Simulation summary

crystal & system & theory & remark & result \\
\hline
gaseous IBr⁺ & doublet, cation of: iodine monobromide & ωB97X-D3(BJ) & - & vibrational zero-point energy 0.021 eV; vibrational frequency (harmonic) 338 cm⁻¹ \\
gaseous Se(NEtMe)(OH) & name: (ethylmethylamido)(hydroxo)selenium & ωB97X-D3(BJ) & - & vibrational zero-point energy 3.428 eV \\
gaseous SiMe2(OSiMe3)⁺ & singlet, cation of: dimethyl(trimethylsiloxo)silicon & ωB97X-D3(BJ) & - & vibrational zero-point energy 5.184 eV \\
gaseous TiCp(NH2) & name: amido(cyclopentadienyl)titanium & ωB97X-D3(BJ) & - & vibrational zero-point energy 2.934 eV \\
gaseous MoO2H⁺ & triplet, rearranged, cation of: hydridodioxomolybdenum & ωB97X-D3(BJ) & - & vibrational zero-point energy 0.434 eV \\
gaseous CuCp(CNMe)⁺ & doublet, cation of: (cyclopentadienyl)(methyl isocyanide)copper & ωB97X-D3(BJ) & - & vibrational zero-point energy 3.505 eV \\
gaseous Ga(SH)⁻ & doublet, anion of: (sulfanyl)gallium & ωB97X-D3(BJ) & - & vibrational zero-point energy 0.216 eV \\
gaseous HfCpCl3 & name: trichloro(cyclopentadienyl)hafnium & ωB97X-D3(BJ) & - & vibrational zero-point energy 2.427 eV \\
gaseous GaMeBr2⁺ & doublet, cation of: dibromo(methyl)gallium & ωB97X-D3(BJ) & - & vibrational zero-point energy 1.037 eV; ω$_{min}$ (harmonic) 32 cm⁻¹; largest harmonic wavenumber 3192 cm⁻¹ \\
gaseous AsHBr⁻ & singlet, anion of: bromohydridoarsenic & ωB97X-D3(BJ) & - & vibrational zero-point energy 0.193 eV \\
gaseous BFCl2 & name: dichlorofluoroborane & ωB97X-D3(BJ) & - & vibrational zero-point energy 0.253 eV \\
gaseous GaMe(O2CH)⁻ & singlet, anion of: (formato)(methyl)gallium & ωB97X-D3(BJ) & - & vibrational zero-point energy 1.550 eV \\
gaseous TiCl3(NC4H8)⁻ & doublet, anion of: trichloro(pyrrolidino)titanium & ωB97X-D3(BJ) & - & vibrational zero-point energy 3.339 eV \\
gaseous Nb(vinyl)Cl4⁺ & doublet, rearranged, cation of: tetrachloro(vinyl)niobium & ωB97X-D3(BJ) & - & vibrational zero-point energy 1.338 eV \\
gaseous GeCl3(StBu)⁺ & doublet, cation of: (tert-butanethiolato)trichlorogermane & ωB97X-D3(BJ) & - & vibrational zero-point energy 3.501 eV \\
gaseous AsOI & name: iodooxoarsenic & ωB97X-D3(BJ) & - & vibrational zero-point energy 0.095 eV \\
gaseous InH(OEt)⁺ & singlet, cation of: ethoxohydridoindium & ωB97X-D3(BJ) & - & vibrational zero-point energy 2.092 eV \\
gaseous SiF(OSiH3)⁺ & doublet, cation of: fluoro(siloxo)silicon & ωB97X-D3(BJ) & - & vibrational zero-point energy 0.902 eV; ω$_{min}$ (harmonic) 52 cm⁻¹; largest harmonic wavenumber 2353 cm⁻¹ \\
gaseous Rh(NMe2)2 & name: bis(dimethylamido)rhodium & ωB97X-D3(BJ) & - & vibrational zero-point energy 4.475 eV \\
gaseous AsH2(OSiMe3) & name: (trimethylsiloxy)arsine & ωB97X-D3(BJ) & - & vibrational zero-point energy 3.600 eV \\
gaseous SnCl2(OMe) & name: dichloro(methoxo)tin & ωB97X-D3(BJ) & - & vibrational zero-point energy 1.195 eV; ω$_{min}$ (harmonic) 66 cm⁻¹; largest harmonic wavenumber 3126 cm⁻¹ \\
gaseous AlMe2(NH3)⁺ & singlet, cation of: amminedimethylaluminium & ωB97X-D3(BJ) & - & vibrational zero-point energy 3.009 eV \\
gaseous COS⁻ & doublet, anion of: carbonyl sulfide & ωB97X-D3(BJ) & the ion is at best metastable & vibrational zero-point energy 0.184 eV \\
gaseous CF2ClCF2Cl⁺ & doublet, much stretched, cation of: 1,2-dichlorotetrafluoroethane & ωB97X-D3(BJ) & DFT may falsely share the charge between the ion's pieces & vibrational zero-point energy 0.677 eV; ω$_{min}$ (harmonic) 37 cm⁻¹; largest harmonic wavenumber 1411 cm⁻¹ \\